- 1T-tin(IV) sulfide, -2% equibiaxial strain in (0001): optB86b-vdW electron band mass 0.39 m_e
- cadmium telluride (CdTe), -0.5% equibiaxial strain in (110): r2SCAN+D4 electron band mass 0.09 m_e; vs experiment: unstrained CdTe (zincblende, F-43m): electron mass 0.11 m_e (300 K)